{"formula": "wurtzite GaN", "sg": "P63mc", "case": "Ca on Ga's site next to Mg on Ga's site, charge 0, spin 1, about C1 symmetry, nucleus: Ga with 4 N at 1.93 to 1.95 Å, 5.38 Å from the atom with the most spin", "xc": "PBEsol on HSE06 geometries", "nuclear quadrupole coupling constant (NQCC) of gallium-69 [MHz]": 12.5, "net unpaired spin inside the atomic Voronoi polyhedron [electrons]": -0.002}